Simulation summary

Ba7MgIr8F48 in #1 was studied in DFT (r2SCAN), where its ΔHf equals -2.67 eV/atom.
Ni2GeSe in #51 was studied in r2SCAN+rVV10 (remark: the magnetic order is undecided), where its maximum local magnetic moment equals 0.24 μB, its saturation magnetization equals 0.00 T, its modulus of the electron spin polarization P(EF) equals 0.00 % and its lowest energy among non-FM spin configurations, referenced to FM equals -2 meV per magnetic atom.
The (103) facet of Lu2YN3 in #71 was studied in DFT (r2SCAN), where its IP equals 3.26 eV.
Within r2SCAN+rVV10, the (010) surface of KSbO2 in C2/c is found to have an IP of 4.06 eV.
The (103) facet of B5CN4 in #51 was studied in DFT (r2SCAN), where its γ_surf equals 3.12 J m-2.
Ca2NiCu2 in Cmcm was studied in DFT (r2SCAN), where its volumetric mass density equals 4.36 g/cm^3, its formation energy with respect to competing phases equals 69 meV/atom, its atomization energy per atom equals 3.37 eV/atom and its density of states at the Fermi level equals 0.41 per eV per atom.
BaAu2SnS4 in I222 (elements: metals) was studied in DFT (r2SCAN), where its minimum anti-site pair energy equals 1.59 eV.
Within DFT (r2SCAN), Mn5Bi in P4/nmm is found to have a volume per atom of 19.7 Å^3/atom.
The (001) surface of Ti3Os2Cd2 in I4/mmm (slab: large) was studied in DFT (r2SCAN), where its E_ads(H) from r2SCAN equals 0.35 eV.
Within DFT (r2SCAN), TaNi13Pd2Al4 in #84 is found to have a net magnetization of 0.12 μB per atom.
Ba4Zn3GeF16 in #1 was studied in DFT (r2SCAN), where its shear modulus G equals 18 GPa and its Young modulus equals 49 GPa.
BePtBr6 in P1 was studied in DFT (r2SCAN), where its volume per atom equals 30.1 Å^3/atom.
CaAl2SiO6 in #5 was studied in an estimate of Ce³⁺'s light (r2SCAN+U ΔSCF and a learned potential's force constants, scaled to measurement), where its estimated Ce³⁺ 5d→4f emission energy equals 3.24 eV.
WSiO5 in #85 was studied in r2SCAN+U+rVV10, where its incompressibility equals 64 GPa.
Within DFT (r2SCAN), Fe2O3 in #63 is found to have a volumetric mass density of 3.83 g/cm^3, a formation energy with respect to competing phases of 94 meV/atom and an atomization energy per atom of 5.16 eV/atom. As measured, Fe2O3 (R-3c) has a cohesive energy of 2404.3 kJ/mol (298.15 K, atomisation enthalpy at 298 K). As measured, Fe2O3 (hematite, R-3c) has a density of 5200 kg/m³, or 5.2 g/cm³ (293 K).
Bi3GeVMoO12 in Cc was studied in hybrid DFT (HSE06), where its computed smallest valence-to-conduction band separation at the same k-point equals 3.68 eV.
La4Si4O13 in #7 was studied in DFT (r2SCAN), where its net magnetization equals 0.00 μB per atom.
Ti5Os8Sn3 in #221 was studied in r2SCAN+rVV10, where its ΔHf equals -0.46 eV/atom.
TlTaWMoSe6 in #174 was studied in r2SCAN+rVV10, where its volume per atom equals 24.8 Å^3/atom.
Within DFT (r2SCAN), NaRhSi in #129 is found to have a volumetric mass density of 4.53 g/cm^3, a formation energy with respect to competing phases of -8 meV/atom, an atomization energy per atom of 4.33 eV/atom and a density of states at the Fermi level of 0.18 per eV per atom.
Within r2SCAN+rVV10, LiCd2AlTe4 in #31 is found to have a computed Eg of 2.11 eV.
Ca2ZnGeO5 in Pnma was studied in DFT (PBEsol), where its volumetric mass density equals 4.30 g/cm^3, its formation energy with respect to competing phases equals 166 meV/atom and its density of states at the Fermi level equals 0.03 per eV per atom.
BaZnOS in #63 was studied in DFT (r2SCAN), where its ΔHf equals -2.03 eV/atom.
Within r2SCAN+rVV10, the (21-30) facet of K2Hg in #194 is found to have a γ_surf of 0.08 J m-2.
Cd2NF in #141 was studied in HSE06+D3, where its ΔHf equals -0.53 eV/atom.
Within hybrid DFT (HSE06), ZnBe3Se4 in #121 is found to have a computed Eg of 3.54 eV.
KCo4Ga6 in #65 was studied in DFT (r2SCAN), where its net magnetization equals 0.00 μB per atom.
Within DFT (r2SCAN), TaW2Mo in P1 is found to have a volumetric mass density of 16.44 g/cm^3, a formation energy with respect to competing phases of 11 meV/atom, an atomization energy per atom of 7.50 eV/atom and a density of states at the Fermi level of 0.34 per eV per atom.
Li47MoO23N in Pm was studied in hybrid DFT (HSE06), where its computed Eg equals 2.96 eV.
Within DFT (r2SCAN), the (301) surface of La2AcNi6B6C3 in Immm (no spin) is found to have a γ_surf of 1.62 J m-2.
Within DFT (r2SCAN), FeRuIrGe in F-43m is found to have a volume per atom of 13.5 Å^3/atom.
Within hybrid DFT (HSE06), SnPO4 in #15 is found to have a computed Eg of 4.81 eV.